First-principles data

[SevenNet-l3i5 (machine-learned potential)] InTaO4 [Cmc21]: E_f = -2.23 eV atom⁻¹
[PET-OMat-S (machine-learned potential)] SnS, sheet, +1.6% uniaxial strain along a shortest lattice vector (remark: without LO-TO splitting): top zone-centre optical mode = 296 cm-1
[PBEsol] Ge8Se3Te5 [Cm, No. 8], +1.5% biaxial strain in the (001) plane: theoretical VBM–CBM gap = 0.16 eV
[rSCAN] Ge2InSbTe5 [Cm, No. 8], on the lattice of Ge2BiSbTe5: theoretical smallest direct gap = 0.486 eV
[PBE+D3] InAlSb2 [R3m]: theoretical smallest direct gap = 0.291 eV
[r2SCAN+D3(BJ)] Ga3N2As [Imm2, No. 44]: D(E) averaged from about 0.2 eV below to about 0.2 eV above E_F = 0.030 states/eV per atom
[MACE-MPA-0 (machine-learned potential)] Y2GeSiO7 [Cm], +1.5% biaxial strain in the (010) plane: average volume per atom = 14.2 Å3/atom
[PBE+D3(BJ)] Bi2Sr2MgCu2O8 [I4/mmm], at 1.5 GPa (remark: doubtful): D(E) averaged from about 0.4 eV below to about 0.4 eV above E_F = 0.164 states/eV per atom